First-principles data

PBEsol on HSE06 geometries run on monoclinic ZrO2 [P21/c], chlorine substituting for oxygen, charge 0, spin 1/2, on the O site with 3 Zr at a mean 2.09 Å, about C1 symmetry, nucleus: Zr with 6 O at 2.10 to 2.27 Å and 1 Cl at 2.44 Å, with the most spin (remark: hardly checked against measurements for such a metal; much of the isotropic part may be the PAW potential's error; the isotropic part is numerically unsure by about 3 MHz; the orbital term is left out, and may be large; the isotropic part lacks core polarization) finished: a_iso(⁹¹Zr) = 35.4 MHz